Computed values

With HSE06, we obtain for an O vacancy near the interface of SiO2 on Si3N4 (model 2) (at a depth of 2.2 Å in amorphous SiO$_{2}$ from interface 1, 2-fold coordinated by Si) (remark: one site in one model; this method missed its lab check) a Fermi level above the amorphous SiO$_{2}$ VBM at which charge states 0 and -1 have equal formation energy of 6.85 eV and a thermodynamic transition level (0/-1), energy below the conduction band minimum of amorphous SiO$_{2}$ of 0.62 eV. Calculations on the reaction Si2H6(g) → SiH3* + SiH3* (dissociative adsorption) at the two atoms of one dimer (bare As and bare As) on adsorbate-free GaAs(001)-β2(2×4) (top dimer, 2.55 nm² surface cell) with transition-state theory on HSE06-D3(BJ)//r²SCAN+rVV10 (remark: r2SCAN+rVV10 missed its lab check on barriers) yield a log rate (base 10, s⁻¹ per free site) with the gas at 1 Torr as the initial state, at 400 °C of -8.8, a log rate (base 10, s⁻¹ per free site) with the gas at 1 Torr as the initial state, at 550 °C of -6.7, a log rate (base 10, s⁻¹ per free site) with the gas at 1 Torr as the initial state, at 700 °C of -5.2, a log10 of the rate constant in s⁻¹ from the adsorbed state at 400 °C of -3.8, a log10 of the rate constant in s⁻¹ from the adsorbed state at 550 °C of -0.9 and a log10 of the rate constant in s⁻¹ from the adsorbed state at 700 °C of 1.2.